Computed values

Crystal, Symmetry, Method, Volume per atom [A^3/atom]
LaLuCu2O6, R32, r2SCAN-L, 11.1